Calculated properties

With DFT (r2SCAN), we obtain for a complex of an yttrium-for-zirconium substitution and an aluminum-for-zirconium substitution in HfO4Zr (No. 7) (alloy with ordered site occupancies, energetically preferred defect structure taken separately for each charge) (remark: the pair may not be bound; not checked against measurements) a relaxation volume (charge -2, Fermi level at the valence band top) of 4.2 Å³, a relaxation volume (charge -2, Fermi level at the conduction band bottom) of 0.0 Å³, a slope of the formation energy with tensile biaxial strain in the (001) plane (charge -2, Fermi level at the valence band top) of -66 meV/% and a slope of the formation energy with tensile strain under uniaxial stress along [100] (charge -2, Fermi level at the valence band top) of -5 meV/%. Calculations on a complex of a chlorine-for-carbon substitution and a carbon-on-silicon antisite defect in 4H-CSi (ground-state configuration in each charge state) with DFT (r2SCAN) (remark: not checked against measurements) yield a relaxation volume (charge +1, Fermi level at the valence band top) of 1.9 Å³, a relaxation volume (charge +1, Fermi level at the conduction band bottom) of 2.3 Å³, a slope of the formation energy with tensile biaxial strain in the (001) plane (charge +1, Fermi level at the valence band top) of -144 meV/%, a slope of the formation energy with tensile strain under uniaxial stress along [100] (charge +1, Fermi level at the valence band top, minimum over orientations) of -102 meV/% and a slope of the formation energy with tensile strain under uniaxial stress along [100] (charge +1, Fermi level at the valence band top, maximum over orientations) of 31 meV/%.